First-principles data

compound  symmetry  case  method  remark  computed band gap [eV]
Al1 O3 Sc1  R3c, no. 161  at 5 GPa  r²SCAN  -  5.38
Ge1 Si8 Sn1  R3m, no. 160  +1.5% biaxial strain in the (0001) plane, other dimensions held  HSE  doubtful: the step to a band edge, which was taken from another method's bands, may not hold here  0.72
Al1 Ga1 In2 O6  Cm, no. 8  -  HSE06@PBE  -  3.37
Sr4Bi3  I-43d  +2.4% shear strain between [110] and [001]  PBE+D4  -  0.00
Cu3 Rh1  Cmme, no. 67  at 2 GPa  BLYP  -  0.00
Ag1 La1 O1 S1  P3m1, no. 156  at 1 GPa  HSE  -  1.07
I1 Tl1  -  nanosheet  GGA-PBE  -  2.60
Ge3Si3N8  Pm  -  HSE06@PBE  -  4.42